Calculated properties

| formula | symmetry | system | method | remark | surface energy σ [J m⁻²] |
|---|---|---|---|---|---|
| (100) IrRhCo₂ surface | I-4m2 | slab thickness = 7.2 Å | vdW-DF-cx | doubtful: it includes the strain energy of another functional's geometry | 3.3 |
| La2SbTe3 | P4/nmm | (100) surface, 4.4 Å film | MACE-MPA-0 (machine-learned potential) | - | 0.5 |
| (11-20) InMnGaF₆ surface | P312 | slab thickness = 5.4 Å | PBEsol | - | 0.2 |
| (110) Ru₄IrNiAl₄ surface | P4mm | slab thickness = 4.1 Å | HSE06 | doubtful: it includes the strain energy of another functional's geometry | 2.4 |
| AgIn2Sn2 | I4mm | (110) surface, 11.5 Å film | vdW-DF3-opt2 | doubtful: it includes the strain energy of another functional's geometry | 0.5 |
| (110) Pt₂Pd₂Sn surface | C2/m | slab thickness = 10.2 Å | PET-OMat-S (machine-learned potential) | - | 1.6 |
| (001) LaFeAl₄ surface | Pmma | slab thickness = 20.7 Å | PBEsol | - | 1.3 |
| (110) Ag₄CuZn₅ surface | P4/mmm | slab thickness = 8.4 Å | HSE06 | doubtful: it includes the strain energy of another functional's geometry | 1.0 |
| (010) HfZrCu₃ surface | Cmcm | slab thickness = 12.6 Å | PET-MAD-S 1.6 (machine-learned potential) | - | 2.0 |
| (10-10) Y₃AuAl₃Si₂ surface | P-62m | slab thickness = 17.9 Å | SevenNet-l3i5 (machine-learned potential) | - | 1.1 |
| (10-10) HfNiAl surface | P-62m | slab thickness = 11.8 Å | PET-OMat-S (machine-learned potential) | - | 2.1 |
| (100) BaAg₂BSe₄ surface | I-42m | slab thickness = 10.2 Å | SevenNet-0 (machine-learned potential) | - | 0.2 |
| (11-20) MgTi₃O₆ surface | R-3 | slab thickness = 10.3 Å | HSE06 | - | 1.2 |
| (110) ScCuSSe surface | C2/m | slab thickness = 10.7 Å | HSEsol | doubtful: it includes the strain energy of another functional's geometry | 0.7 |
| (11-20) SrTa₂O₆ surface | P-31m | slab thickness = 10.6 Å | HISS | doubtful: it includes the strain energy of another functional's geometry | 1.0 |
| (110) Pt₄Ag surface | I4/m | slab thickness = 13.3 Å | vdW-DF3-opt2 | doubtful: it includes the strain energy of another functional's geometry | 2.5 |